Simulation summary

| crystal | symmetry | method | result |
|---|---|---|---|
| Na2U3Po6 | C2/m | r²SCAN+rVV10 | absolute local spin moment on U including SOC 2.51 Bohr magnetons; spin contribution to the total magnetic moment with SOC 7.82 μB per formula unit |
| MgMnIr4Ga2 | P4/mmm | r2SCAN | absolute local spin moment on Mn including SOC 3.60 Bohr magnetons |
| Rb2Pu3TiO12 | R-3m | r2SCAN | absolute local spin moment on Pu including SOC 1.93 Bohr magnetons |
| GdBiO4 | P21/c | r2SCAN | absolute local spin moment on Gd including SOC 6.82 Bohr magnetons |
| Sr2NpN3 | Cmc21 | r2SCAN | absolute local spin moment on Np including SOC 1.62 Bohr magnetons |
| TlMn2OsO8 | Cmmm | r²SCAN+U | absolute local spin moment on Mn including SOC 3.17 Bohr magnetons; absolute local spin moment on Os including SOC 0.40 Bohr magnetons |
| TiCuSn | P63/mmc | r2SCAN | absolute local spin moment on Ti including SOC 0.41 Bohr magnetons |
| CoRuIr6 | P4/mmm | r2SCAN | absolute local spin moment on Co including SOC 2.00 Bohr magnetons |
| Ra2YbBiO6 | Fm-3m | r2SCAN | absolute local spin moment on Yb including SOC 0.85 Bohr magnetons |
| Gd3Au7Sn3 | P63/m | r2SCAN | absolute local spin moment on Gd including SOC 7.04 Bohr magnetons |
| Mn3Sn2Se2 | R-3m | r2SCAN | absolute local spin moment on Mn including SOC 3.60 Bohr magnetons; spin contribution to the total magnetic moment with SOC 3.40 μB per formula unit |
| Pu(HF2)F2 | Cmcm | r2SCAN | absolute local spin moment on Pu including SOC 4.23 Bohr magnetons |
| TaMnRuIr | F-43m | r2SCAN | absolute local spin moment on Mn including SOC 3.96 Bohr magnetons; absolute local spin moment on Ru including SOC 0.53 Bohr magnetons; absolute local spin moment on Ir including SOC 0.34 Bohr magnetons; spin contribution to the total magnetic moment with SOC 4.88 μB per formula unit |
| FeIr3 | Pmmn | r2SCAN | absolute local spin moment on Fe including SOC 3.12 Bohr magnetons |
| Ag2Ni2SbO6 | C2/m | r²SCAN+U | absolute local spin moment on Ni including SOC 1.53 Bohr magnetons |
| Ni2Pt3Cu3 | Immm | r2SCAN | absolute local spin moment on Ni including SOC 0.82 Bohr magnetons |